1. strontium zinc tin germanide (SrZn$_2$SnGe) (space group I4mm, No. 107): HSE06 V/N 22.9 Å3/atom
2. YAsO$_3$ (space group R3m, No. 160): LDA formation energy -2.66 eV atom⁻¹
3. AlB$_2$N$_3$ (space group Cmc2$_1$, No. 36), (001) biaxial strain, ε = +3%: PBEsol (remark: without LO-TO splitting) maximum zone-center phonon frequency (no LO-TO splitting) 1044 cm^-1
4. intermetallic Ir$_2$Au (space group Fd$\bar{3}$m, No. 227): HSE06 calculated bandgap energy 0.00 eV
5. Ga$_2$AlBP$_4$ (space group Amm2, No. 38), uniaxial [010] strain of -4.5%: MACE-MPA-0 (machine-learned potential) strain energy per atom 15.63 meV atom⁻¹, tension-positive uniaxial stress -5.956 GPa
6. La6MoO12 (space group R-3), at 6 GPa: PBEsol static relative permittivity 23.5
7. Ag2ZnGeTe4 (space group I-4): PET-OMAD-S (machine-learned potential) bulk modulus B$_0$ 47 GPa
8. Zn$_2$SnSe$_3$S (space group Cm, No. 8): HSE06 formation energy -0.66 eV atom⁻¹
9. Si$_6$CSn$_2$Ge$_3$ (space group C2, No. 5): BEEF-vdW lowest ω$_{opt}$(Γ) (< 0 if imaginary) 74.60 cm^-1
10. GaSbO$_4$ (space group F$\bar{4}$3m, No. 216): r2SCAN calculated direct band gap 2.783 eV
11. Au$_2$HgSiSSe$_3$ (space group Cm, No. 8): PET-MAD-S 1.6 (machine-learned potential) bulk modulus B$_0$ 23 GPa
12. ordered Mg$_{1.5}$Cd$_{1.5}$Zn$_2$Sn (space group I4/mmm, No. 139): BLYP D(E) averaged from about 0.4 eV below to about 0.4 eV above E$_F$ 0.348 states/eV per atom
13. Ag$_2$MgSiS$_3$Se (space group Cm, No. 8): LAK (remark: doubtful: it includes the strain energy of another functional's geometry) formation energy -0.78 eV atom⁻¹
14. ordered Ba$_{0.5}$Ca$_{0.5}$AuAg (space group P$\bar{3}$m1, No. 164): sX-LDA calculated bandgap energy 0.00 eV
15. BaRhNiGa2 (space group I-4m2, no. 119): rSCAN D(E) averaged from about 0.2 eV below to about 0.2 eV above E$_F$ 0.370 states/eV per atom
16. HgBeZnTe3 (space group P3m1): r2SCAN calculated bandgap energy 1.01 eV
17. ordered PbHf$_{0.5}$Zr$_{0.5}$O$_3$ (space group R3, No. 146): PBEsol V/N 16.4 Å3/atom
18. intermetallic InScTi$_2$Ag$_2$ (space group I4mm, No. 107): r2SCAN V/N 18.9 Å3/atom
19. nickel platinum telluride (NiPtTe$_{10}$) (space group C2/m, No. 12): PET-OMat-S (machine-learned potential) formation energy -0.12 eV atom⁻¹
20. Tl$_2$In$_3$P$_3$S$_3$ (space group Pm, No. 6): PET-OMAD-S+D3(BJ) (machine-learned potential) (remark: without LO-TO splitting) maximum zone-center phonon frequency (no LO-TO splitting) 354 cm^-1
21. platinum manganese sulfide (PtMnS$_4$) (space group P2/m, No. 10): r²SCAN+rVV10 (remark: not the ground state) formation energy -0.68 eV atom⁻¹
22. scandium indium yttrium nitride (Sc$_2$InYN$_4$) (space group P4mm, No. 99): r2SCAN V/N 12.7 Å3/atom
23. silver copper nickel oxide (AgCuNi$_2$O$_4$) (space group P$\bar{6}$m2, No. 187): r2SCAN (remark: without LO-TO splitting) maximum zone-center phonon frequency (no LO-TO splitting) 680 cm^-1
24. Tl2Ga3P3S3 (space group Pm): PBEsol V/N 23.3 Å3/atom